DFT results

Q: What does rev-vdW-DF2 give for the reaction Ru(Me-amd)2(CO)2* + O* → Ru(CH3NC(CH3)NCH2)(Me-amd)(CO)2* + OH* on Ru(10-11) (Me-amd: N,N'-dimethylacetamidinate) (remark: a lower path, on which other bonds change too, may exist)?
A: The C-H bond length in the transition state (breaking bond) is 1.35 Å, the transition-state H–O distance for the bond being formed is 1.27 Å, the imaginary frequency of the transition state (magnitude, rigid slab) is 1429 1/cm, the transition-state net Bader charge of the adsorbate is -1.91 e and the ZPVE correction to the forward barrier height is -0.12 eV.

Q: What does rev-vdW-DF2 give for the reaction Ir(MeCp)(chd)* + O* → Ir(cyclo[CH2CHCHCHCHCH])(MeCp)* + OH* on Ir(111) (chd: 1,3-cyclohexadiene)?
A: The C-H bond length in the transition state (breaking bond) is 1.43 Å, the transition-state H–O distance for the bond being formed is 1.17 Å, the imaginary frequency of the transition state (magnitude, rigid slab) is 1128 1/cm, the transition-state net Bader charge of the adsorbate is -0.09 e and the ZPVE correction to the forward barrier height is -0.11 eV.

Task: estimate the rev-vdW-DF2 result for the reaction Mo(N(CH3)2)* + O* → Mo(CH3NCH2)* + OH* on Mo(110).
Answer: C-H bond length in the transition state (breaking bond) 1.49 Å, transition-state H–O distance for the bond being formed 1.23 Å, imaginary frequency of the transition state (magnitude, rigid slab) 1355 1/cm, transition-state net Bader charge of the adsorbate -1.35 e and ZPVE correction to the forward barrier height -0.17 eV